{"formula": "α-KHF2", "sg": "I4/mcm, No. 140", "case": "P = 16 GPa", "xc": "DFT-PBEsol", "second-order elastic constant C11 [GPa]": 134.3, "second-order elastic constant C12 [GPa]": 102.8, "second-order elastic constant C13 [GPa]": 87.22, "second-order elastic constant C33 [GPa]": 114.2, "second-order elastic constant C44 [GPa]": -59.29}